DFT results

1. gaseous GaMe(hfac), name: (hexafluoroacetylacetonato)(methyl)gallium: binary-encounter-Bethe (BEB) theory on Hartree-Fock orbitals with an ωB97M-V threshold (remark: not checked against measurements) total electron-impact ionization cross section at 50 eV 16.4 Å², total electron-impact ionization cross section at 70 eV 19.2 Å², total electron-impact ionization cross section at 100 eV 20.4 Å², total electron-impact ionization cross section at 200 eV 18.3 Å², total electron-impact ionization cross section at 500 eV 12.0 Å², total electron-impact ionization cross section at 1000 eV 7.64 Å²
2. gaseous TiCpCl, name: chloro(cyclopentadienyl)titanium: binary-encounter-Bethe (BEB) theory on Hartree-Fock orbitals with an ωB97M-V threshold (remark: not checked against measurements; Hartree-Fock's electronic state may differ from DFT's) total electron-impact ionization cross section at 50 eV 16.4 Å², total electron-impact ionization cross section at 70 eV 17.3 Å², total electron-impact ionization cross section at 100 eV 16.8 Å², total electron-impact ionization cross section at 200 eV 13.3 Å², total electron-impact ionization cross section at 500 eV 7.84 Å², total electron-impact ionization cross section at 1000 eV 4.76 Å²
3. gaseous W(C2Me2)(CO)4, name: (2-butyne)tetracarbonyltungsten: binary-encounter-Bethe (BEB) theory on Hartree-Fock orbitals with an ωB97M-V threshold (remark: not checked against measurements; Hartree-Fock's electronic state may differ from DFT's) total electron-impact ionization cross section at 50 eV 22.3 Å², total electron-impact ionization cross section at 70 eV 24.2 Å², total electron-impact ionization cross section at 100 eV 24.1 Å², total electron-impact ionization cross section at 200 eV 19.9 Å², total electron-impact ionization cross section at 500 eV 12.1 Å², total electron-impact ionization cross section at 1000 eV 7.42 Å²
4. gaseous SnH2Ph, name: dihydrido(phenyl)tin: binary-encounter-Bethe (BEB) theory on Hartree-Fock orbitals with an ωB97M-V threshold (remark: not checked against measurements) total electron-impact ionization cross section at 50 eV 16.6 Å², total electron-impact ionization cross section at 70 eV 17.2 Å², total electron-impact ionization cross section at 100 eV 16.4 Å², total electron-impact ionization cross section at 200 eV 12.6 Å², total electron-impact ionization cross section at 500 eV 7.26 Å², total electron-impact ionization cross section at 1000 eV 4.36 Å²
5. gaseous Ir(Me-amd)2, name: bis(N,N'-dimethylacetamidinato)iridium: binary-encounter-Bethe (BEB) theory on Hartree-Fock orbitals with an ωB97M-V threshold (remark: not checked against measurements; Hartree-Fock's electronic state may differ from DFT's) total electron-impact ionization cross section at 50 eV 34.0 Å², total electron-impact ionization cross section at 70 eV 36.0 Å², total electron-impact ionization cross section at 100 eV 35.2 Å², total electron-impact ionization cross section at 200 eV 28.1 Å², total electron-impact ionization cross section at 500 eV 16.6 Å², total electron-impact ionization cross section at 1000 eV 10.1 Å²
6. gaseous dmamp, name: 1-dimethylamino-2-methyl-2-propoxyl radical: binary-encounter-Bethe (BEB) theory on Hartree-Fock orbitals with an ωB97M-V threshold (remark: not checked against measurements) total electron-impact ionization cross section at 50 eV 17.0 Å², total electron-impact ionization cross section at 70 eV 18.5 Å², total electron-impact ionization cross section at 100 eV 18.3 Å², total electron-impact ionization cross section at 200 eV 14.9 Å², total electron-impact ionization cross section at 500 eV 8.85 Å², total electron-impact ionization cross section at 1000 eV 5.39 Å²
7. gaseous Rh(C5Me5)(CO), name: carbonyl(pentamethylcyclopentadienyl)rhodium: binary-encounter-Bethe (BEB) theory on Hartree-Fock orbitals with an ωB97M-V threshold (remark: not checked against measurements; Hartree-Fock's electronic state may differ from DFT's; a ground state's spin is unsure) total electron-impact ionization cross section at 50 eV 29.9 Å², total electron-impact ionization cross section at 70 eV 31.9 Å², total electron-impact ionization cross section at 100 eV 31.4 Å², total electron-impact ionization cross section at 200 eV 25.3 Å², total electron-impact ionization cross section at 500 eV 15.0 Å², total electron-impact ionization cross section at 1000 eV 9.17 Å²
8. gaseous TaCl(OMe), name: chloro(methoxo)tantalum: binary-encounter-Bethe (BEB) theory on Hartree-Fock orbitals with an ωB97M-V threshold (remark: not checked against measurements; Hartree-Fock's electronic state may differ from DFT's; a ground state's spin is unsure; spin-contaminated) total electron-impact ionization cross section at 50 eV 11.9 Å², total electron-impact ionization cross section at 70 eV 12.4 Å², total electron-impact ionization cross section at 100 eV 12.0 Å², total electron-impact ionization cross section at 200 eV 9.52 Å², total electron-impact ionization cross section at 500 eV 5.59 Å², total electron-impact ionization cross section at 1000 eV 3.39 Å²
9. gaseous Ca(allyl)2, name: bis(allyl)calcium: binary-encounter-Bethe (BEB) theory on Hartree-Fock orbitals with an ωB97M-V threshold (remark: not checked against measurements) total electron-impact ionization cross section at 50 eV 18.4 Å², total electron-impact ionization cross section at 70 eV 18.9 Å², total electron-impact ionization cross section at 100 eV 17.9 Å², total electron-impact ionization cross section at 200 eV 13.8 Å², total electron-impact ionization cross section at 500 eV 7.87 Å², total electron-impact ionization cross section at 1000 eV 4.72 Å²
10. gaseous HfEt, name: ethylhafnium: binary-encounter-Bethe (BEB) theory on Hartree-Fock orbitals with an ωB97M-V threshold (remark: not checked against measurements; its ionization threshold is unsure; Hartree-Fock's electronic state may differ from DFT's) total electron-impact ionization cross section at 50 eV 12.1 Å², total electron-impact ionization cross section at 70 eV 12.0 Å², total electron-impact ionization cross section at 100 eV 11.2 Å², total electron-impact ionization cross section at 200 eV 8.44 Å², total electron-impact ionization cross section at 500 eV 4.79 Å², total electron-impact ionization cross section at 1000 eV 2.87 Å²
11. gaseous GaH(NMe2)2, name: bis(dimethylamido)hydridogallium: binary-encounter-Bethe (BEB) theory on Hartree-Fock orbitals with an ωB97M-V threshold (remark: not checked against measurements) total electron-impact ionization cross section at 50 eV 17.4 Å², total electron-impact ionization cross section at 70 eV 18.6 Å², total electron-impact ionization cross section at 100 eV 18.3 Å², total electron-impact ionization cross section at 200 eV 14.8 Å², total electron-impact ionization cross section at 500 eV 8.90 Å², total electron-impact ionization cross section at 1000 eV 5.50 Å²
12. gaseous GeH2(vinyl), name: dihydrido(vinyl)germanium: binary-encounter-Bethe (BEB) theory on Hartree-Fock orbitals with an ωB97M-V threshold (remark: not checked against measurements) total electron-impact ionization cross section at 50 eV 9.03 Å², total electron-impact ionization cross section at 70 eV 9.21 Å², total electron-impact ionization cross section at 100 eV 8.67 Å², total electron-impact ionization cross section at 200 eV 6.56 Å², total electron-impact ionization cross section at 500 eV 3.71 Å², total electron-impact ionization cross section at 1000 eV 2.21 Å²